Computed values

## In3NPAs [P3m1], (11-20) surface, 6.1 Å film
DFT (PBE) results
surface energy σ: 0.45 J m⁻²